First-principles data

compound	space group	method	B0 [GPa]
Be2Si2AsP3	C2	GAM	88
GaInNAs	Pmc21	PET-OMAD-S (machine-learned potential)	93
Ta2Mo5	I4/mmm	PET-MAD-S 1.6 (machine-learned potential)	178
CoRhMgSi	F-43m	DFT (PBEsol)	190